Computed values

Ru4IrGa5 (P4/mmm)
functional: r2SCAN meta-GGA
remark: metallic, and in good metals electrons carry most of the heat
bulk modulus divided by modulus of rigidity: 2.20
speed of sound (longitudinal): 5.64 km/s
transverse sound velocity: 3.00 km/s
mean sound velocity vm: 3.35 km/s
Debye characteristic temperature: 419 K
theoretical minimum κL: 1.1 W/m-K

MgPt3Ga2 (P6/mmm)
functional: r2SCAN meta-GGA
remark: metallic, and in good metals electrons carry most of the heat
bulk modulus divided by modulus of rigidity: 2.19
speed of sound (longitudinal): 4.56 km/s
transverse sound velocity: 2.43 km/s
mean sound velocity vm: 2.71 km/s
Debye characteristic temperature: 309 K
theoretical minimum κL: 0.77 W/m-K

Ba2Al6O11 (Pnnm)
functional: r2SCAN meta-GGA
bulk modulus divided by modulus of rigidity: 1.74
speed of sound (longitudinal): 7.23 km/s
transverse sound velocity: 4.13 km/s
mean sound velocity vm: 4.58 km/s
Debye characteristic temperature: 588 K
theoretical minimum κL: 1.6 W/m-K

ScFe4Ga (F-43m)
functional: r2SCAN meta-GGA
remark: metallic, and in good metals electrons carry most of the heat
bulk modulus divided by modulus of rigidity: 1.60
speed of sound (longitudinal): 5.09 km/s
transverse sound velocity: 2.97 km/s
mean sound velocity vm: 3.29 km/s
Debye characteristic temperature: 409 K
theoretical minimum κL: 1.1 W/m-K

C12H32Se2Si4 (P-1)
functional: r2SCAN+rVV10
bulk modulus divided by modulus of rigidity: 2.16
speed of sound (longitudinal): 3.16 km/s
transverse sound velocity: 1.69 km/s
mean sound velocity vm: 1.89 km/s
Debye characteristic temperature: 260 K
theoretical minimum κL: 0.78 W/m-K

Zr6CP2 (C2/m)
functional: r2SCAN meta-GGA
remark: metallic, and in good metals electrons carry most of the heat
bulk modulus divided by modulus of rigidity: 1.84
speed of sound (longitudinal): 6.21 km/s
transverse sound velocity: 3.49 km/s
mean sound velocity vm: 3.88 km/s
Debye characteristic temperature: 439 K
theoretical minimum κL: 1.1 W/m-K

shandite Rh3Sn2S2
functional: r2SCAN meta-GGA
remark: metallic, and in good metals electrons carry most of the heat
bulk modulus divided by modulus of rigidity: 2.14
speed of sound (longitudinal): 4.85 km/s
transverse sound velocity: 2.60 km/s
mean sound velocity vm: 2.91 km/s
Debye characteristic temperature: 331 K
theoretical minimum κL: 0.82 W/m-K

V2W3 (P-1)
functional: r2SCAN meta-GGA
remark: metallic, and in good metals electrons carry most of the heat
bulk modulus divided by modulus of rigidity: 2.85
speed of sound (longitudinal): 5.20 km/s
transverse sound velocity: 2.54 km/s
mean sound velocity vm: 2.85 km/s
Debye characteristic temperature: 346 K
theoretical minimum κL: 0.95 W/m-K

Ba8As5S (I-4)
functional: r2SCAN+rVV10
remark: metallic, and in good metals electrons carry most of the heat
bulk modulus divided by modulus of rigidity: 1.90
speed of sound (longitudinal): 3.38 km/s
transverse sound velocity: 1.88 km/s
mean sound velocity vm: 2.09 km/s
Debye characteristic temperature: 192 K
theoretical minimum κL: 0.38 W/m-K

K2PbP4O12 (I-4)
functional: r2SCAN meta-GGA
bulk modulus divided by modulus of rigidity: 1.41
speed of sound (longitudinal): 3.99 km/s
transverse sound velocity: 2.41 km/s
mean sound velocity vm: 2.66 km/s
Debye characteristic temperature: 322 K
theoretical minimum κL: 0.81 W/m-K

Re2C (P63/mmc)
functional: r2SCAN meta-GGA
remark: metallic, and in good metals electrons carry most of the heat
bulk modulus divided by modulus of rigidity: 1.51
speed of sound (longitudinal): 6.59 km/s
transverse sound velocity: 3.91 km/s
mean sound velocity vm: 4.33 km/s
Debye characteristic temperature: 571 K
theoretical minimum κL: 1.6 W/m-K

MgCoTeO6 (P-31c)
functional: r2SCAN+U
bulk modulus divided by modulus of rigidity: 1.83
speed of sound (longitudinal): 6.68 km/s
transverse sound velocity: 3.75 km/s
mean sound velocity vm: 4.18 km/s
Debye characteristic temperature: 567 K
theoretical minimum κL: 1.6 W/m-K

Co5RhS8 (F-43m)
functional: r2SCAN meta-GGA
bulk modulus divided by modulus of rigidity: 1.96
speed of sound (longitudinal): 6.10 km/s
transverse sound velocity: 3.36 km/s
mean sound velocity vm: 3.75 km/s
Debye characteristic temperature: 451 K
theoretical minimum κL: 1.2 W/m-K

ordered Mg1.5Zn3.5Au (R-3m)
functional: r2SCAN meta-GGA
remark: metallic, and in good metals electrons carry most of the heat
bulk modulus divided by modulus of rigidity: 2.01
speed of sound (longitudinal): 4.35 km/s
transverse sound velocity: 2.38 km/s
mean sound velocity vm: 2.65 km/s
Debye characteristic temperature: 311 K
theoretical minimum κL: 0.78 W/m-K

NaCl-type TbSb
functional: r2SCAN+rVV10
remark: metallic, and in good metals electrons carry most of the heat
bulk modulus divided by modulus of rigidity: 1.60
speed of sound (longitudinal): 3.95 km/s
transverse sound velocity: 2.31 km/s
mean sound velocity vm: 2.56 km/s
Debye characteristic temperature: 246 K
theoretical minimum κL: 0.50 W/m-K

Mn3VS6 (R3)
functional: r2SCAN meta-GGA
remark: metallic, and in good metals electrons carry most of the heat
bulk modulus divided by modulus of rigidity: 2.40
speed of sound (longitudinal): 6.07 km/s
transverse sound velocity: 3.14 km/s
mean sound velocity vm: 3.52 km/s
Debye characteristic temperature: 401 K
theoretical minimum κL: 1.0 W/m-K

HfPd8 (I4/mmm)
functional: r2SCAN meta-GGA
remark: metallic, and in good metals electrons carry most of the heat
bulk modulus divided by modulus of rigidity: 3.11
speed of sound (longitudinal): 4.62 km/s
transverse sound velocity: 2.19 km/s
mean sound velocity vm: 2.47 km/s
Debye characteristic temperature: 296 K
theoretical minimum κL: 0.81 W/m-K

FeAs3O9 (Cc)
functional: r2SCAN+U
bulk modulus divided by modulus of rigidity: 1.45
speed of sound (longitudinal): 4.87 km/s
transverse sound velocity: 2.92 km/s
mean sound velocity vm: 3.23 km/s
Debye characteristic temperature: 401 K
theoretical minimum κL: 1.0 W/m-K

LuNb6Cl18 (R-3)
functional: r2SCAN+rVV10
bulk modulus divided by modulus of rigidity: 1.30
speed of sound (longitudinal): 3.60 km/s
transverse sound velocity: 2.22 km/s
mean sound velocity vm: 2.45 km/s
Debye characteristic temperature: 251 K
theoretical minimum κL: 0.53 W/m-K

Sr3TeS2 (Immm)
functional: r2SCAN+rVV10
bulk modulus divided by modulus of rigidity: 1.54
speed of sound (longitudinal): 4.57 km/s
transverse sound velocity: 2.70 km/s
mean sound velocity vm: 2.99 km/s
Debye characteristic temperature: 285 K
theoretical minimum κL: 0.57 W/m-K

CaB2S4 (Cc)
functional: r2SCAN meta-GGA
bulk modulus divided by modulus of rigidity: 1.89
speed of sound (longitudinal): 5.19 km/s
transverse sound velocity: 2.89 km/s
mean sound velocity vm: 3.22 km/s
Debye characteristic temperature: 359 K
theoretical minimum κL: 0.86 W/m-K

La2ZnSi3 (P-6m2)
functional: r2SCAN meta-GGA
remark: metallic, and in good metals electrons carry most of the heat
bulk modulus divided by modulus of rigidity: 1.45
speed of sound (longitudinal): 5.42 km/s
transverse sound velocity: 3.25 km/s
mean sound velocity vm: 3.59 km/s
Debye characteristic temperature: 382 K
theoretical minimum κL: 0.85 W/m-K

YCuMo2O8 (P1)
functional: r2SCAN meta-GGA
bulk modulus divided by modulus of rigidity: 2.05
speed of sound (longitudinal): 5.43 km/s
transverse sound velocity: 2.95 km/s
mean sound velocity vm: 3.29 km/s
Debye characteristic temperature: 420 K
theoretical minimum κL: 1.2 W/m-K

ZrAu3Al2 (P6_3/mmc)
functional: r2SCAN meta-GGA
remark: metallic, and in good metals electrons carry most of the heat
bulk modulus divided by modulus of rigidity: 3.41
speed of sound (longitudinal): 4.12 km/s
transverse sound velocity: 1.89 km/s
mean sound velocity vm: 2.13 km/s
Debye characteristic temperature: 244 K
theoretical minimum κL: 0.65 W/m-K

H2SeO3 (P2_12_12_1)
functional: r2SCAN+rVV10
bulk modulus divided by modulus of rigidity: 1.73
speed of sound (longitudinal): 3.57 km/s
transverse sound velocity: 2.04 km/s
mean sound velocity vm: 2.26 km/s
Debye characteristic temperature: 304 K
theoretical minimum κL: 0.86 W/m-K

Sc4NiRh2Au (R-3m)
functional: r2SCAN meta-GGA
remark: metallic, and in good metals electrons carry most of the heat
bulk modulus divided by modulus of rigidity: 3.19
speed of sound (longitudinal): 4.87 km/s
transverse sound velocity: 2.29 km/s
mean sound velocity vm: 2.58 km/s
Debye characteristic temperature: 298 K
theoretical minimum κL: 0.79 W/m-K

CoNi9Pt2 (P4/mmm)
functional: r2SCAN meta-GGA
remark: metallic, and in good metals electrons carry most of the heat
bulk modulus divided by modulus of rigidity: 2.33
speed of sound (longitudinal): 5.41 km/s
transverse sound velocity: 2.83 km/s
mean sound velocity vm: 3.16 km/s
Debye characteristic temperature: 418 K
theoretical minimum κL: 1.2 W/m-K

Ca2FeIr4Si3 (P-4m2)
functional: r2SCAN meta-GGA
remark: metallic, and in good metals electrons carry most of the heat
bulk modulus divided by modulus of rigidity: 2.36
speed of sound (longitudinal): 5.12 km/s
transverse sound velocity: 2.66 km/s
mean sound velocity vm: 2.98 km/s
Debye characteristic temperature: 346 K
theoretical minimum κL: 0.89 W/m-K

MgCuAgIn (F-43m)
functional: r2SCAN meta-GGA
remark: metallic, and in good metals electrons carry most of the heat
bulk modulus divided by modulus of rigidity: 2.74
speed of sound (longitudinal): 4.14 km/s
transverse sound velocity: 2.05 km/s
mean sound velocity vm: 2.31 km/s
Debye characteristic temperature: 266 K
theoretical minimum κL: 0.69 W/m-K

Mo2Rh3Ir3 (Amm2)
functional: r2SCAN meta-GGA
remark: metallic, and in good metals electrons carry most of the heat
bulk modulus divided by modulus of rigidity: 1.92
speed of sound (longitudinal): 5.97 km/s
transverse sound velocity: 3.31 km/s
mean sound velocity vm: 3.69 km/s
Debye characteristic temperature: 454 K
theoretical minimum κL: 1.2 W/m-K

ZrTaZn6 (P4/mmm)
functional: r2SCAN meta-GGA
remark: metallic, and in good metals electrons carry most of the heat
bulk modulus divided by modulus of rigidity: 1.96
speed of sound (longitudinal): 4.83 km/s
transverse sound velocity: 2.66 km/s
mean sound velocity vm: 2.97 km/s
Debye characteristic temperature: 354 K
theoretical minimum κL: 0.91 W/m-K

MnIn2Se2S2 (R3m)
functional: r2SCAN+rVV10
bulk modulus divided by modulus of rigidity: 3.62
speed of sound (longitudinal): 3.80 km/s
transverse sound velocity: 1.71 km/s
mean sound velocity vm: 1.93 km/s
Debye characteristic temperature: 198 K
theoretical minimum κL: 0.48 W/m-K